Formula; Space group; System; Functional; Remark; Result; measured
NbWMo2S8; Pmm2; -3% uniaxial strain along [100], other dimensions held; DFT (PBE); doubtful; electronic density of states near the Fermi level (within about 0.4 eV) 0.234 states/eV per atom; -
MnP-type nickel germanide; -; +1.6% isotropic strain within the (010) plane; DFT (PBE); doubtful; E_strain 3.369 meV/atom; -
orthorhombic Mg2Cd2S3Te; Pmmm, #47; -; DFT-LDA; -; electronic density of states near the Fermi level (within about 0.2 eV) 0.089 states/eV per atom; -
thallium(I) iodide; -; sheet, biaxially strained in plane by +1.5%; r2SCAN+rVV10; -; "mean NN distance 3.264 Å; thickness d from the bottommost to the topmost atom 3.459 Å; shortest center-to-vertex distance in the Tl coordination polyhedron 3.264 Å; longest Tl bond length in the first coordination shell 3.529 Å"; -
monoclinic Sn2InCu3Ag2; Pm, #6; at a pressure of 1.5 GPa; DFT (PBE); -; electronic density of states near the Fermi level (within about 0.2 eV) 0.355 states/eV per atom; -
Mg2GeSiN4; Pc; -; PBEsol+D3(BJ); -; calculated Eg (direct) 3.781 eV; -
tetragonal Hg2BaAs2; I4/mmm, #139; uniaxially strained by -2.4% along [110]; WC; -; atomic volume 24.8 A^3/atom; -
Sb4Se3Te3; C2/m; -; HSE03; -; calculated band gap Eg 0.00 eV; Sb2Se1.5Te1.5 (alloy): optical gap 0.09 eV (optical properties)
tetragonal ordered Mo0.5W0.5O3; P4mm, #99; +0.75% isotropic strain within the (001) plane; DFT (PBEsol); -; "E_strain 1.958 meV/atom; average of the two in-plane principal stresses (tension taken as positive) 3.248 GPa"; -
tetragonal Al2Ga3InP6; P-4m2, #115; -3% isotropic strain within the (110) plane; DFT (PBEsol); -; "E_strain 16.02 meV/atom; average of the two in-plane principal stresses (tension taken as positive) -4.143 GPa"; -
trigonal ordered Ga0.75Al0.25As; P3m1, #156; -; GFN1-xTB (tight binding); -; "elastic tensor component C44 22.06 GPa; Poisson's ratio from the Hill-averaged bulk and shear moduli 0.276; Vickers hardness (empirical model) 4.340 GPa; vL (polycrystal) 4.420 km/s; polycrystalline shear wave velocity 2.459 km/s; θD from elastic constants 285.1 K"; -
W3ReS5Se3; P3m1; -; GFN1-xTB (tight binding); doubtful: it relaxed to a cell whose proportions differ from the given one's by over 8%; electronic density of states near the Fermi level (within about 0.4 eV) 0.288 states/eV per atom; -
WMo; Ama2; +1.2% biaxial strain in the (010) plane; DFT (PBEsol); -; calculated band gap Eg 0.00 eV; -
monoclinic ReSnTe4; P2/m, #10; -; DFT (r2SCAN); -; "mass per unit volume 7.753 g/cm³; mean NN distance 2.729 Å; lattice constant a 6.297 Å; lattice parameter b 3.657 Å; unit-cell parameter c 7.614 Å; ∠(a, c) of the conventional cell 95.21 degrees"; -
Mg6S5Se; P3m1; +1% biaxial strain in the (10-10) plane; DFT (PBEsol); -; atomic volume 23.3 A^3/atom; -
hcp yttrium; P63/mmc, #194; at a pressure of 4 GPa; DFT (r2SCAN); -; "electronic density of states near the Fermi level (within about 0.2 eV) 1.776 states/eV per atom; average electron speed at the Fermi level 2.881 10⁵ m/s"; -
SnSiGe2; P3m1; -1.2% uniaxial strain along [11-20]; DFT (r2SCAN); -; atomic volume 24.8 A^3/atom; -
monoclinic Ge2BiSbTe5; Cm, #8; -; DFT (PBE); -; "shortest center-to-vertex distance in the Te coordination polyhedron 2.731 Å; longest Te bond length in the first coordination shell 3.486 Å"; -
BiSnSbSe4; -; sheet; DFT (PBE); -; mean in-plane stiffness (2D Young's modulus) 80.78 N/m; -
hexagonal AgTmGe; P-62m, #189; -3% isotropic strain within the (0001) plane; DFT-LDA; -; atomic volume 18.6 A^3/atom; -
hexagonal AlMg14Sb; P-6m2, #187; -1.2% isotropic strain within the (10-10) plane; BLYP; -; calculated band gap Eg 0.00 eV; -
MoW2S3Se3; -; sheet; DFT (PBE); -; calculated band gap Eg 1.61 eV; -
tetragonal HgZr2N2; P4mm, #99; -; DFT (PBEsol); -; atomic volume 18.5 A^3/atom; -
hexagonal Be3SrO4; P-62c, #190; -; DFT (PBE); -; heat of formation -2.77 eV per atom; -